Computed values

Calculations on Cs2Li2SeTe (P4mm) with DFT (r2SCAN) yield a volume of 32.2 Å³ per atom.